When YAl₂Si₂ (P3̄m1) is calculated with r²SCAN, the bulk modulus is 83 GPa.
When CsSiON (Pca2₁) is calculated with r²SCAN, the bulk modulus is 34 GPa.
When Ba₂Pb (Pnma) is calculated with r2SCAN+rVV10, the bulk modulus is 21 GPa.
When TlMgCl₃ (Pm3̄m) is calculated with r²SCAN, the bulk modulus is 38 GPa.